Computed values

HSE06 run on gold vanadium selenide Au₃VSe₄ (space group P4̄3m, No. 215) finished: hole conductivity effective mass (directional harmonic mean) = 0.405 m_e